[r2SCAN+rVV10] tetragonal zirconia (001)/hexagonal ruthenium (10-11) interface (remark: this method missed its lab check): out-of-plane static dielectric constant of the film material (bulk value) = 18.1, optical permittivity ε_opt of the film material (bulk crystal, along the film normal) = 4.73
[r2SCAN+rVV10] rhombohedral yttrium oxyfluoride (0001)/cubic hafnium nitride (100) interface (remark: this method missed its lab check): out-of-plane static dielectric constant of the film material (bulk value) = 11.3, optical permittivity ε_opt of the film material (bulk crystal, along the film normal) = 3.11